DFT results

r2SCAN+U predicts that MnFe3O5 [Cmcm] has a mean Bader basin volume (Mn) of 9.8 Å³, a mean Bader basin volume (Fe) of 8.0 Å³ and a mean Bader basin volume (O) of 11.6 Å³.

DFT-r2SCAN predicts that the Ca-Sc-Ni compound Ca2ScNi9 [R-3m] has a states at the Fermi level of 0.65 per eV per atom.

DFT-r2SCAN gives the V-W-Mo compound VWMo [Amm2] a nearest neighbours (Mo–Mo) of 2.67 Å, a nearest neighbours (V–Mo) of 2.67 Å, a nearest neighbours (V–W) of 2.67 Å and a nearest neighbours (W–W) of 2.68 Å.

r2SCAN + SOC gives Sr2InGaTe5 (strontium indium gallium telluride) [Cmc2_1] a r2SCAN gap with the coupling of 0.59 eV.